Calculated properties

compound & symmetry & system & method & remark & result \\
\hline
beta-brass (CuZn) & Pm-3m & - & r²SCAN & not checked against measurements & specific Sharvin conductance, (001) plane 1.04 ×10¹⁵ S/m²; specific Sharvin conductance, (110) plane 1.03 ×10¹⁵ S/m²; specific Sharvin conductance, (111) plane 1.09 ×10¹⁵ S/m²; ballistic conductance per area, mean over all planes 1.05 ×10¹⁵ S/m² \\
hexagonal Hf6PtAl2 & P-62m & r2SCAN structure & GGA-PBEsol & - & specific Sharvin conductance, (0001) plane 0.889 ×10¹⁵ S/m²; specific Sharvin conductance, (10-10) plane 0.281 ×10¹⁵ S/m²; specific Sharvin conductance, (11-20) plane 0.281 ×10¹⁵ S/m²; specific Sharvin conductance, (10-11) plane 0.821 ×10¹⁵ S/m² \\
hexagonal LaIr3B2 & P6/mmm & r2SCAN structure & r²SCAN & - & specific Sharvin conductance, (0001) plane 0.555 ×10¹⁵ S/m²; specific Sharvin conductance, (10-10) plane 0.351 ×10¹⁵ S/m²; specific Sharvin conductance, (11-20) plane 0.351 ×10¹⁵ S/m²; specific Sharvin conductance, (10-11) plane 0.513 ×10¹⁵ S/m² \\
B2 YCd & Pm-3m & r2SCAN structure & GGA-PBEsol & - & specific Sharvin conductance, (001) plane 0.568 ×10¹⁵ S/m²; specific Sharvin conductance, (110) plane 0.615 ×10¹⁵ S/m²; specific Sharvin conductance, (111) plane 0.604 ×10¹⁵ S/m² \\
SrAuSi3 & I4mm & r2SCAN structure & HSE & - & specific Sharvin conductance, (001) plane 0.162 ×10¹⁵ S/m²; specific Sharvin conductance, (100) plane 0.472 ×10¹⁵ S/m²; specific Sharvin conductance, (110) plane 0.487 ×10¹⁵ S/m²; specific Sharvin conductance, (101) plane 0.441 ×10¹⁵ S/m²; specific Sharvin conductance, (111) plane 0.469 ×10¹⁵ S/m² \\
AlB2-type ScB2 & - & r2SCAN structure & HSE & - & specific Sharvin conductance, (0001) plane 0.618 ×10¹⁵ S/m²; specific Sharvin conductance, (10-10) plane 0.671 ×10¹⁵ S/m²; specific Sharvin conductance, (11-20) plane 0.666 ×10¹⁵ S/m²; specific Sharvin conductance, (10-11) plane 0.652 ×10¹⁵ S/m² \\
orthorhombic TiRhSi & Pnma & r2SCAN structure, axes b < a < c & LAK & - & specific Sharvin conductance, (111) plane 0.487 ×10¹⁵ S/m² \\
tetragonal Mg2Ir5AlB2 & P4/mbm & r2SCAN structure & HSE & - & specific Sharvin conductance, (001) plane 0.559 ×10¹⁵ S/m²; specific Sharvin conductance, (100) plane 0.333 ×10¹⁵ S/m²; specific Sharvin conductance, (110) plane 0.325 ×10¹⁵ S/m²; specific Sharvin conductance, (101) plane 0.544 ×10¹⁵ S/m²; specific Sharvin conductance, (111) plane 0.533 ×10¹⁵ S/m² \\
hexagonal close-packed Sr & - & r2SCAN structure & LAK & - & specific Sharvin conductance, (0001) plane 0.293 ×10¹⁵ S/m²; specific Sharvin conductance, (10-10) plane 0.215 ×10¹⁵ S/m²; specific Sharvin conductance, (11-20) plane 0.220 ×10¹⁵ S/m²; specific Sharvin conductance, (10-11) plane 0.252 ×10¹⁵ S/m² \\
cubic Li2MgIn & Fm-3m & - & LAK & not checked against measurements & specific Sharvin conductance, (001) plane 0.619 ×10¹⁵ S/m²; specific Sharvin conductance, (110) plane 0.642 ×10¹⁵ S/m²; specific Sharvin conductance, (111) plane 0.668 ×10¹⁵ S/m²; ballistic conductance per area, mean over all planes 0.645 ×10¹⁵ S/m² \\
D022 TaNi3 & I4/mmm & r2SCAN structure & r²SCAN + SOC & - & specific Sharvin conductance, (001) plane 0.514 ×10¹⁵ S/m²; specific Sharvin conductance, (100) plane 0.554 ×10¹⁵ S/m²; specific Sharvin conductance, (110) plane 0.603 ×10¹⁵ S/m²; specific Sharvin conductance, (101) plane 0.546 ×10¹⁵ S/m²; specific Sharvin conductance, (111) plane 0.592 ×10¹⁵ S/m² \\
NaHg2 & P6/mmm & r2SCAN structure & r²SCAN & the lattice has imaginary phonons at 295 K in one or more functionals & specific Sharvin conductance, (0001) plane 0.673 ×10¹⁵ S/m²; specific Sharvin conductance, (10-10) plane 0.513 ×10¹⁵ S/m²; specific Sharvin conductance, (11-20) plane 0.512 ×10¹⁵ S/m²; specific Sharvin conductance, (10-11) plane 0.597 ×10¹⁵ S/m² \\
YNi4Si & Cmmm & with the a axis shorter than b & LAK & not checked against measurements & specific Sharvin conductance, (001) plane 0.670 ×10¹⁵ S/m²; specific Sharvin conductance, (100) plane 0.573 ×10¹⁵ S/m²; specific Sharvin conductance, (010) plane 0.725 ×10¹⁵ S/m²; specific Sharvin conductance, (110) plane 0.605 ×10¹⁵ S/m²; specific Sharvin conductance, (101) plane 0.635 ×10¹⁵ S/m²; specific Sharvin conductance, (011) plane 0.710 ×10¹⁵ S/m² \\
tetragonal NaZnSb & P4/nmm & r2SCAN structure & GGA-PBEsol & it has a gap, or nearly one, in some functional, so may be no metal & specific Sharvin conductance, (001) plane 0.0288 ×10¹⁵ S/m²; specific Sharvin conductance, (100) plane 0.100 ×10¹⁵ S/m²; specific Sharvin conductance, (110) plane 0.109 ×10¹⁵ S/m²; specific Sharvin conductance, (101) plane 0.0908 ×10¹⁵ S/m²; specific Sharvin conductance, (111) plane 0.101 ×10¹⁵ S/m² \\
Ir2Si & Pnma & r2SCAN structure, axes b < a < c & GGA-PBEsol & - & specific Sharvin conductance, (001) plane 0.375 ×10¹⁵ S/m²; specific Sharvin conductance, (100) plane 0.471 ×10¹⁵ S/m²; specific Sharvin conductance, (010) plane 0.455 ×10¹⁵ S/m²; specific Sharvin conductance, (110) plane 0.459 ×10¹⁵ S/m²; specific Sharvin conductance, (101) plane 0.433 ×10¹⁵ S/m²; specific Sharvin conductance, (011) plane 0.451 ×10¹⁵ S/m² \\
γ-ZrNiH3 & - & r2SCAN structure, axes a < c < b & GGA-PBEsol & - & specific Sharvin conductance, (001) plane 0.508 ×10¹⁵ S/m²; specific Sharvin conductance, (100) plane 0.552 ×10¹⁵ S/m²; specific Sharvin conductance, (010) plane 0.473 ×10¹⁵ S/m²; specific Sharvin conductance, (110) plane 0.557 ×10¹⁵ S/m²; specific Sharvin conductance, (101) plane 0.573 ×10¹⁵ S/m²; specific Sharvin conductance, (011) plane 0.499 ×10¹⁵ S/m² \\
epsilon-ZrH2 & I4/mmm & r2SCAN structure & GGA-PBEsol & - & specific Sharvin conductance, (001) plane 0.412 ×10¹⁵ S/m²; specific Sharvin conductance, (100) plane 0.392 ×10¹⁵ S/m²; specific Sharvin conductance, (110) plane 0.377 ×10¹⁵ S/m²; specific Sharvin conductance, (101) plane 0.399 ×10¹⁵ S/m²; specific Sharvin conductance, (111) plane 0.391 ×10¹⁵ S/m² \\
Heusler Ni2ZrAl & - & - & HSE & not checked against measurements; the lattice has imaginary phonons at 295 K in one or more functionals; this method has a lower state, which isn't used & specific Sharvin conductance, (001) plane 0.675 ×10¹⁵ S/m²; specific Sharvin conductance, (110) plane 0.749 ×10¹⁵ S/m²; specific Sharvin conductance, (111) plane 0.805 ×10¹⁵ S/m²; ballistic conductance per area, mean over all planes 0.752 ×10¹⁵ S/m² \\
TaBe12 & I4/mmm & r2SCAN structure & GGA-PBEsol & - & specific Sharvin conductance, (001) plane 0.592 ×10¹⁵ S/m²; specific Sharvin conductance, (100) plane 0.407 ×10¹⁵ S/m²; specific Sharvin conductance, (110) plane 0.426 ×10¹⁵ S/m²; specific Sharvin conductance, (101) plane 0.551 ×10¹⁵ S/m²; specific Sharvin conductance, (111) plane 0.526 ×10¹⁵ S/m² \\
rhombohedral Zr2Al4C5 & R-3m & r2SCAN structure & r²SCAN + SOC & - & specific Sharvin conductance, (0001) plane 0.0969 ×10¹⁵ S/m²; specific Sharvin conductance, (10-10) plane 0.220 ×10¹⁵ S/m²; specific Sharvin conductance, (11-20) plane 0.223 ×10¹⁵ S/m²; specific Sharvin conductance, (10-11) plane 0.220 ×10¹⁵ S/m² \\
rock-salt YS & - & - & GGA-PBEsol & not checked against measurements & specific Sharvin conductance, (001) plane 0.718 ×10¹⁵ S/m²; specific Sharvin conductance, (110) plane 0.783 ×10¹⁵ S/m²; specific Sharvin conductance, (111) plane 0.807 ×10¹⁵ S/m²; ballistic conductance per area, mean over all planes 0.772 ×10¹⁵ S/m² \\
MoSi2-type Ti2Zn & - & r2SCAN structure & HSE & - & specific Sharvin conductance, (001) plane 0.497 ×10¹⁵ S/m²; specific Sharvin conductance, (100) plane 0.670 ×10¹⁵ S/m²; specific Sharvin conductance, (110) plane 0.683 ×10¹⁵ S/m²; specific Sharvin conductance, (101) plane 0.659 ×10¹⁵ S/m²; specific Sharvin conductance, (111) plane 0.679 ×10¹⁵ S/m² \\
Cu2Cd Laves phase & P63/mmc & - & HSE & not checked against measurements & specific Sharvin conductance, (0001) plane 0.674 ×10¹⁵ S/m²; specific Sharvin conductance, (10-10) plane 0.837 ×10¹⁵ S/m²; specific Sharvin conductance, (11-20) plane 0.861 ×10¹⁵ S/m²; specific Sharvin conductance, (10-11) plane 0.816 ×10¹⁵ S/m²; ballistic conductance per area, mean over all planes 0.804 ×10¹⁵ S/m² \\
Sc3Cu4Si4 & Immm & r2SCAN structure, axes a < b < c & LAK & - & specific Sharvin conductance, (001) plane 0.183 ×10¹⁵ S/m²; specific Sharvin conductance, (100) plane 0.308 ×10¹⁵ S/m²; specific Sharvin conductance, (010) plane 0.266 ×10¹⁵ S/m²; specific Sharvin conductance, (110) plane 0.316 ×10¹⁵ S/m²; specific Sharvin conductance, (101) plane 0.300 ×10¹⁵ S/m²; specific Sharvin conductance, (011) plane 0.263 ×10¹⁵ S/m² \\
orthorhombic LaOs2B2 & Fddd & r2SCAN structure, axes a < b < c & r²SCAN + SOC & - & specific Sharvin conductance, (001) plane 0.292 ×10¹⁵ S/m²; specific Sharvin conductance, (100) plane 0.184 ×10¹⁵ S/m²; specific Sharvin conductance, (010) plane 0.305 ×10¹⁵ S/m²; specific Sharvin conductance, (110) plane 0.231 ×10¹⁵ S/m²; specific Sharvin conductance, (101) plane 0.245 ×10¹⁵ S/m²; specific Sharvin conductance, (011) plane 0.314 ×10¹⁵ S/m² \\
cubic Li2CuSn & F-43m & r2SCAN structure & LAK & - & specific Sharvin conductance, (001) plane 0.663 ×10¹⁵ S/m²; specific Sharvin conductance, (110) plane 0.666 ×10¹⁵ S/m²; specific Sharvin conductance, (111) plane 0.685 ×10¹⁵ S/m² \\
orthorhombic ZrAs2 & Pnma & r2SCAN structure, axes b < a < c & r²SCAN & - & specific Sharvin conductance, (001) plane 0.0584 ×10¹⁵ S/m²; specific Sharvin conductance, (100) plane 0.131 ×10¹⁵ S/m²; specific Sharvin conductance, (010) plane 0.0992 ×10¹⁵ S/m²; specific Sharvin conductance, (110) plane 0.112 ×10¹⁵ S/m²; specific Sharvin conductance, (101) plane 0.113 ×10¹⁵ S/m²; specific Sharvin conductance, (011) plane 0.0963 ×10¹⁵ S/m² \\
tetragonal BaMg2Ge2 & I4/mmm & r2SCAN structure & GGA-PBEsol & - & specific Sharvin conductance, (001) plane 0.211 ×10¹⁵ S/m²; specific Sharvin conductance, (100) plane 0.172 ×10¹⁵ S/m²; specific Sharvin conductance, (110) plane 0.182 ×10¹⁵ S/m²; specific Sharvin conductance, (101) plane 0.182 ×10¹⁵ S/m²; specific Sharvin conductance, (111) plane 0.186 ×10¹⁵ S/m² \\
orthorhombic ScCd7 & Cmcm & r2SCAN structure, axes a < c < b & HSE & - & specific Sharvin conductance, (111) plane 0.432 ×10¹⁵ S/m² \\
cubic ReAl12 & Im-3 & r2SCAN structure & HSE & - & specific Sharvin conductance, (001) plane 0.288 ×10¹⁵ S/m²; specific Sharvin conductance, (110) plane 0.305 ×10¹⁵ S/m²; specific Sharvin conductance, (111) plane 0.305 ×10¹⁵ S/m² \\
B2 TiOs & Pm-3m & r2SCAN structure & LAK & - & specific Sharvin conductance, (001) plane 0.278 ×10¹⁵ S/m²; specific Sharvin conductance, (110) plane 0.280 ×10¹⁵ S/m²; specific Sharvin conductance, (111) plane 0.281 ×10¹⁵ S/m² \\
hexagonal HfNiAl & P-62m & r2SCAN structure & LAK & - & specific Sharvin conductance, (0001) plane 0.598 ×10¹⁵ S/m²; specific Sharvin conductance, (10-10) plane 0.116 ×10¹⁵ S/m²; specific Sharvin conductance, (11-20) plane 0.115 ×10¹⁵ S/m²; specific Sharvin conductance, (10-11) plane 0.528 ×10¹⁵ S/m² \\